{"compound": "CN2OS2", "space_group": "P212121, orthorhombic", "system": "at 4 GPa", "method": "HSE06+D3(BJ)", "softest optical mode frequency at q = 0 (negative if unstable) [cm⁻¹]": 64.79}
{"compound": "CdNiC2O6", "space_group": "R-3", "system": "-2% biaxial strain in the (0001) plane", "method": "r2SCAN meta-GGA", "softest optical mode frequency at q = 0 (negative if unstable) [cm⁻¹]": 133.7}
{"compound": "zirconium monogermanide", "space_group": "Cmcm, orthorhombic", "method": "DFT-LDA", "softest optical mode frequency at q = 0 (negative if unstable) [cm⁻¹]": 101.3}
{"compound": "HfW2O8", "space_group": "P-3m1", "system": "-0.8% biaxial strain in the (0001) plane", "method": "r2SCAN+D3(BJ)", "softest optical mode frequency at q = 0 (negative if unstable) [cm⁻¹]": 18.44}
{"compound": "Co6Zn3Si2Ge", "space_group": "Cmmm, orthorhombic", "system": "-1% biaxial strain parallel to (001)", "method": "DFT (PBEsol)", "softest optical mode frequency at q = 0 (negative if unstable) [cm⁻¹]": 138.5}
{"compound": "carbon dioxide", "space_group": "Pnma, orthorhombic", "system": "at 2 GPa", "method": "PET-OMAD-S+D3(BJ) (machine-learned potential)", "softest optical mode frequency at q = 0 (negative if unstable) [cm⁻¹]": 46.97}
{"compound": "Ge5Si2C", "space_group": "P3m1, trigonal", "system": "[11-20] axis strained uniaxially by -0.75%", "method": "DFT (PBEsol)", "softest optical mode frequency at q = 0 (negative if unstable) [cm⁻¹]": 57.32}
{"compound": "Al3PSb2", "space_group": "Imm2", "system": "+3% biaxial strain in the (001) plane", "method": "r2SCAN meta-GGA", "softest optical mode frequency at q = 0 (negative if unstable) [cm⁻¹]": 75.84, "direction-averaged lattice contribution to the thermal conductivity at 300 K [W/m·K]": 32.40, "isotropic average of the lattice thermal conductivity tensor at 300 K in the absence of isotopic disorder [W/m·K]": 33.14}
{"compound": "FrBa2F5 (francium barium fluoride)", "space_group": "I4/mmm, tetragonal", "method": "r2SCAN meta-GGA", "softest optical mode frequency at q = 0 (negative if unstable) [cm⁻¹]": -61.62, "average ε_∞": 2.347, "directionally averaged long-wavelength refractive index": 1.532, "birefringence (n_e − n_o)": -0.020}
{"compound": "SrSnP (strontium tin phosphide)", "space_group": "P4/nmm, tetragonal", "method": "r2SCAN meta-GGA", "softest optical mode frequency at q = 0 (negative if unstable) [cm⁻¹]": 53.05}
{"compound": "VMoSi3Ge", "space_group": "Cm, monoclinic", "system": "+1.5% biaxial strain parallel to (100)", "method": "PET-MAD-S 1.6 (machine-learned potential)", "softest optical mode frequency at q = 0 (negative if unstable) [cm⁻¹]": 171.9}
{"compound": "NaAlSiSe4", "space_group": "I-4, tetragonal", "system": "constrained to the AgAlSiSe4 lattice", "method": "PET-OMat-S (machine-learned potential)", "softest optical mode frequency at q = 0 (negative if unstable) [cm⁻¹]": 57.01}
{"compound": "ordered Hf0.5Zr0.5SeTe", "space_group": "P-3m1, trigonal", "method": "r2SCAN+D3(BJ)", "softest optical mode frequency at q = 0 (negative if unstable) [cm⁻¹]": 21.49}
{"compound": "hafnium(IV) oxide", "space_group": "Pca21, orthorhombic", "system": "[001] axis strained uniaxially by -1.5%", "experimental value": "unstrained HfO2 (monoclinic, P21/c): thermal conductivity 1.67 W/(m K) (311 K)", "method": "r2SCAN meta-GGA", "softest optical mode frequency at q = 0 (negative if unstable) [cm⁻¹]": 127.6, "direction-averaged lattice contribution to the thermal conductivity at 300 K [W/m·K]": 12.31, "isotropic average of the lattice thermal conductivity tensor at 300 K in the absence of isotopic disorder [W/m·K]": 12.35}
{"compound": "YPdAs (yttrium palladium arsenide)", "space_group": "P63mc, hexagonal", "method": "PET-OMAD-S (machine-learned potential)", "softest optical mode frequency at q = 0 (negative if unstable) [cm⁻¹]": 71.89}
{"compound": "alpha-tungsten(VI) chloride", "system": "at 4 GPa", "method": "HSE06+D3", "softest optical mode frequency at q = 0 (negative if unstable) [cm⁻¹]": 96.28}
{"compound": "ordered Mg0.125Cd0.25Zn0.625O", "space_group": "P3m1, trigonal", "method": "r2SCAN meta-GGA", "softest optical mode frequency at q = 0 (negative if unstable) [cm⁻¹]": 26.23, "direction-averaged lattice contribution to the thermal conductivity at 300 K [W/m·K]": 12.07, "κ_lat ⊥ c at 300 K [W/m·K]": 15.62, "κ_L,c(300 K) [W/m·K]": 4.973, "isotropic average of the lattice thermal conductivity tensor at 300 K in the absence of isotopic disorder [W/m·K]": 12.84}
{"compound": "Mg3Al2O6", "space_group": "R3m", "method": "DFT (PBEsol)", "softest optical mode frequency at q = 0 (negative if unstable) [cm⁻¹]": 80.51, "average ε_∞": 3.195, "directionally averaged long-wavelength refractive index": 1.787, "birefringence (n_e − n_o)": -0.022}
{"compound": "GaAl2P2As", "space_group": "P3m1", "system": "at 1.5 GPa", "method": "DFT (PBEsol)", "softest optical mode frequency at q = 0 (negative if unstable) [cm⁻¹]": 64.74, "direction-averaged lattice contribution to the thermal conductivity at 300 K [W/m·K]": 38.99, "κ_lat ⊥ c at 300 K [W/m·K]": 43.20, "κ_L,c(300 K) [W/m·K]": 30.58, "isotropic average of the lattice thermal conductivity tensor at 300 K in the absence of isotopic disorder [W/m·K]": 39.53}
{"compound": "ordered Hf0.25Zr0.75C", "space_group": "I4/mmm, tetragonal", "method": "r2SCAN meta-GGA", "softest optical mode frequency at q = 0 (negative if unstable) [cm⁻¹]": 174.8}
{"compound": "La2PtTe (lanthanum platinum telluride)", "space_group": "R-3m, rhombohedral", "method": "HSE06 hybrid DFT", "softest optical mode frequency at q = 0 (negative if unstable) [cm⁻¹]": 68.94}
{"compound": "ordered Zr2CS0.5Se0.5", "space_group": "P-6m2, hexagonal", "method": "MACE-MPA-0 (machine-learned potential)", "softest optical mode frequency at q = 0 (negative if unstable) [cm⁻¹]": 84.56}
{"compound": "Ga", "space_group": "Cmcm", "method": "HSE06 hybrid DFT", "softest optical mode frequency at q = 0 (negative if unstable) [cm⁻¹]": 55.83}
{"compound": "ordered TiPtGe0.5Si0.5", "space_group": "R3m, rhombohedral", "method": "r2SCAN meta-GGA", "softest optical mode frequency at q = 0 (negative if unstable) [cm⁻¹]": 60.48, "average ε_∞": 16.86, "directionally averaged long-wavelength refractive index": 4.106}